Computed values

Within a test of r2SCAN's magnetic order (no splitting calculated), potassium tetrafluoromanganate(III) (space group C2/c, no. 15) is found to have an average altermagnetic spin splitting (HSE06) of 0.000 eV.